When the (331) surface of Ni2Al in Fm-3m (no spin) is calculated with DFT (PBEsol), the surface energy is 0.54 J/m².
We ran DFT (r2SCAN) on a Zr2OsPtSb2(213) slab in I-42d, #122 (remark: may be polar) and found that its surface energy is 1.84 J/m².
We ran DFT (r2SCAN) on a CuSc6N4(114) slab in I4/mmm, #139 and found that its surface energy is 1.48 J/m².
We ran DFT (r2SCAN) on a Heusler LiPd2Ga(111) slab and found that its surface energy is 1.19 J/m².
We ran DFT (r2SCAN) on a BeGa2O4(201) slab in Pnma, #62 and found that its surface energy is 1.62 J/m².
We ran DFT (r2SCAN) on a Ti2VMoC4(10-12) slab in P6_3/mmc, #194 and found that its surface energy is 2.81 J/m².
We ran r²SCAN+rVV10 on the (001) surface of Ba3Sb in C2/m and found that its surface energy is 0.48 J/m².
When an Au2Zn3(051) slab in Fdd2, #43 is calculated with r²SCAN+rVV10, the surface energy is 1.11 J/m².
When a Sr2Pd2Al(013) slab in Immm, #71 is calculated with DFT (r2SCAN), the surface energy is 0.81 J/m².
We ran DFT (r2SCAN) on the (312) surface of Nb4NiGe in I422 (no spin) and found that its surface energy is 2.51 J/m².
When a KTlRe2O8(101) slab in I-4, #82 is calculated with DFT (r2SCAN), the surface energy is 0.19 J/m².
We ran DFT (r2SCAN) on a ZnAl2SnN4(112) slab in I-4, #82 (remark: may be polar) and found that its surface energy is 2.66 J/m².
We ran DFT (r2SCAN) on the (211) surface of CuAlSi2As4 in I-42m and found that its surface energy is 0.79 J/m².
When the (001) surface of Fe3Ni in P4/mmm is calculated with DFT (r2SCAN), the surface energy is 2.44 J/m².
When an ordered In0.2Al0.8N(101) slab in P2_1, #4 is calculated with r²SCAN+rVV10, the surface energy is 2.40 J/m².
We ran DFT (r2SCAN) on an ordered BaZr0.75Ti0.25O3(100) slab in I4mm, #107 and found that its surface energy is 1.14 J/m².
When a (01-12)-oriented surface of Tl2S (thallous sulfide) in P-3m1, #164 is calculated with r²SCAN+rVV10 (remark: perhaps lowered by a distortion), the surface energy is 0.26 J/m².
When an AuBS2(103) slab in I-42d, #122 is calculated with DFT (r2SCAN) (remark: perhaps lowered by a distortion), the surface energy is 0.13 J/m².
We ran DFT (r2SCAN) on a Sc6Au5(011) slab in Immm, #71 and found that its surface energy is 1.27 J/m².
When a (010)-oriented surface of SiO(SeO3) in Pna2_1, #33 is calculated with r²SCAN+rVV10, the surface energy is 0.56 J/m².
When the (10-17) surface of BiInTe2 in R-3m is calculated with r²SCAN+rVV10, the surface energy is 0.38 J/m².
When the (110) surface of CuBe2BS4 in I-42m is calculated with r²SCAN+rVV10, the surface energy is 0.76 J/m².
When the (111) surface of BePO2N in Cc is calculated with DFT (r2SCAN) (remark: may be polar), the surface energy is 1.82 J/m².
We ran r²SCAN+rVV10 on the (100) surface of Pb2Se5 in P21212 and found that its surface energy is 0.21 J/m².
When a LiIn2S4(100) slab in Fd-3m, #227 is calculated with r²SCAN+rVV10, the surface energy is 0.24 J/m².
We ran DFT (r2SCAN) on a Cu6ZnAl(100) slab in Fm-3m, #225 and found that its surface energy is 1.68 J/m².
We ran r²SCAN+rVV10 on the (331) surface of CsRbGeCl6 in F-43m and found that its surface energy is 0.21 J/m².
We ran DFT (r2SCAN) on a HfAl4C4(0001) slab in R-3m, #166 and found that its surface energy is 1.21 J/m².
We ran DFT (r2SCAN) on the (10-10) surface of Ni3Sn in P63/mmc (no spin) and found that its surface energy is 1.47 J/m².
We ran DFT (r2SCAN) on a SrSbO3(11-20) slab in R-3, #148 and found that its surface energy is 0.22 J/m².
When a Zn2SiS2(11-20) slab in R3m, #160 is calculated with DFT (r2SCAN), the surface energy is 0.75 J/m².
We ran DFT (r2SCAN) on a BeGeP2(101) slab in Pmma, #51 and found that its surface energy is 0.99 J/m².